Task: estimate the PET-OMat-S (machine-learned potential) result for Nb2RuNiSn2 in I-42d.
Answer: ΔEf -0.25 eV per atom

Task: estimate the HSE06 result for orthorhombic AuGaSTe in I212121.
Answer: volume per atom 25.6 A^3/atom

Task: estimate the PBEsol result for tetragonal BaSr2Cd in I4/mmm.
Answer: incompressibility 16 GPa

Q: What does r²SCAN+D3(BJ) give for rhombohedral Sc4S in R-3m (at a pressure of 2 GPa)?
A: The volume per atom is 21.7 A^3/atom.